At the DFT-HSE06 level, Ca3Ag3AsP2 (space group P3) (remark: doubtful: it includes the strain energy of another functional's geometry) shows a total energy with respect to the P-62m configuration with 67% unlike-atom pairs of 3.017 meV/atom.